DFT results

Cs2SiH6 [Fm-3m] | HSE06 | formation energy: -0.23 eV atom⁻¹
Fe10GaB3 [Fm-3m, #225] | r2SCAN | formation energy: -0.09 eV atom⁻¹
InGeO2 [R3m, #160] | r2SCAN | formation energy: -1.23 eV atom⁻¹
pyrite-type GeN2 | r2SCAN | formation energy: 0.20 eV atom⁻¹
PbHfS3 [Pnma] | HSE06+D3 | formation energy: -1.33 eV atom⁻¹
ZnMoTeO6 [P2_12_12, #18] | r2SCAN+D4 | formation energy: -1.71 eV atom⁻¹
Ge5As2Te8 [P-3m1, #164] | r2SCAN+D4 | formation energy: 0.00 eV atom⁻¹
Zr4CoGa [P4/mcc] | r2SCAN | formation energy: -0.32 eV atom⁻¹
Ba3GeO4 [Pnma, #62] | r2SCAN | formation energy: -2.52 eV atom⁻¹
ZnAlAsS [R3m, #160] | HSE06 | formation energy: -0.79 eV atom⁻¹
SrIn2N2 [R-3m] | r2SCAN | formation energy: -0.46 eV atom⁻¹
MnFe4 [Fmmm, #69] | r2SCAN | formation energy: 0.09 eV atom⁻¹